First-principles data

Calculations on AlB4N5 (space group #119) with GFN1-xTB (tight binding) yield a volume of 6.9 Å³/atom.

Calculations on Ag3SO4F (space group #215) (8 GPa) with PBEsol+D3(BJ) (remark: without LO-TO splitting) yield a top optical phonon of 1051 cm-1.